Simulation summary

With r²SCAN, we obtain for ordered In0.6Al0.4P0.4As0.6 (R3m, rhombohedral) a hole effective mass mh* harmonically averaged over directions of 0.191 m₀.

Calculations on AgYBaS2Se (Cmcm, orthorhombic) with GGA-PBEsol yield a hole effective mass mh* harmonically averaged over directions of 0.497 m₀.

With r²SCAN, we obtain for Zn2AcPN4 (I-42m, tetragonal) a hole effective mass mh* harmonically averaged over directions of 0.765 m₀.

Calculations on Sr8N4Se (F-43m, cubic) with r2SCAN+D3(BJ)-ATM yield a hole effective mass mh* harmonically averaged over directions of 0.847 m₀.

With r²SCAN, we obtain for YSbO4 (I41/amd, tetragonal) a hole effective mass mh* harmonically averaged over directions of 1.812 m₀.

Calculations on InRbSbH (P3m1, trigonal) with r²SCAN yield a hole effective mass mh* harmonically averaged over directions of 0.154 m₀.

Calculations on Ca2AuO2Br (R-3m) with r2SCAN+D3(BJ) (remark: doubtful) yield a hole effective mass mh* harmonically averaged over directions of 7.325 m₀.

With r²SCAN, we obtain for ordered Mg0.5Cd0.25Zn0.25O (R-3m, rhombohedral) (remark: doubtful) a hole effective mass mh* harmonically averaged over directions of 1.133 m₀.

With r²SCAN, we obtain for Tl3CO3F (P63/m, hexagonal) a hole effective mass mh* harmonically averaged over directions of 2.120 m₀.

Calculations on CsLiCdO2 (C2/m) with r²SCAN yield a hole effective mass mh* harmonically averaged over directions of 1.656 m₀.

Calculations on K2CdSiS4 (C2) with GGA-PBEsol (remark: doubtful: it relaxed to a cell whose proportions differ from the given one's by over 8%) yield a hole effective mass mh* harmonically averaged over directions of 2.435 m₀.

Calculations on half-Heusler HfCoBi (F-43m) with LDA yield a hole effective mass mh* harmonically averaged over directions of 0.403 m₀, a Hill-averaged shear modulus GH of 74.98 GPa, an aggregate Young's modulus Y (VRH) of 192.7 GPa, a c11 of 284.7 GPa and a c12 of 81.85 GPa.

With r²SCAN, we obtain for Sn3NO4F3 (R3, rhombohedral) (remark: doubtful) a hole effective mass mh* harmonically averaged over directions of 3.535 m₀.

Calculations on LiK2P (R3m, rhombohedral) with WC (remark: doubtful) yield a hole effective mass mh* harmonically averaged over directions of 0.412 m₀.

With GGA-PBEsol, we obtain for CuGaSTe (I212121) (remark: doubtful: the gap is so narrow that the bands may be inverted) a hole effective mass mh* harmonically averaged over directions of 0.123 m₀.

With OFR2, we obtain for BaSrAs2 (P-6m2) (remark: doubtful: the gap is so narrow that the bands may be inverted) a hole effective mass mh* harmonically averaged over directions of 0.722 m₀.

With LAK, we obtain for Na2MgI4 (I4/mmm) a hole effective mass mh* harmonically averaged over directions of 1.020 m₀.

With TPSS, we obtain for Li2SnSSe2 (Imm2) a hole effective mass mh* harmonically averaged over directions of 0.929 m₀.

With GGA-PBEsol, we obtain for CdPb2STe2 (P-3m1, trigonal) (remark: doubtful: the gap is so narrow that the bands may be inverted) a hole effective mass mh* harmonically averaged over directions of 0.455 m₀.

With GGA-PBEsol, we obtain for In3Na2Br4Cl (C2/m, monoclinic) a hole effective mass mh* harmonically averaged over directions of 0.838 m₀, a Hill-averaged shear modulus GH of 7.20 GPa, an aggregate Young's modulus Y (VRH) of 19.07 GPa, a maximum zone-centre vibrational frequency of the computational cell of 159.5 cm⁻¹, a ΔH_mix relative to Na2In3Br5 (C2/m) and Na2In3Cl5 (C2/m) of 4.084 meV atom⁻¹ and a ν (Hill average) of 0.324.

Calculations on Cs2SCl4Br2 (I4/mmm, tetragonal) with r²SCAN yield a hole effective mass mh* harmonically averaged over directions of 1.994 m₀.

Calculations on Cs2TlTaSe4 (I-42m) with TM (remark: doubtful) yield a hole effective mass mh* harmonically averaged over directions of 1.391 m₀.

Calculations on LiCsTeO4 (F-43m, cubic) with GGA-PBEsol (remark: doubtful) yield a hole effective mass mh* harmonically averaged over directions of 2.436 m₀.

Calculations on ordered CdS0.8Se0.2 (Cm, monoclinic) with GGA-PBEsol yield a hole effective mass mh* harmonically averaged over directions of 0.251 m₀, a Hill-averaged shear modulus GH of 17.15 GPa, an aggregate Young's modulus Y (VRH) of 46.93 GPa, a ν (Hill average) of 0.368 and a longitudinal wave velocity of the polycrystalline aggregate of 4.040 km s⁻¹.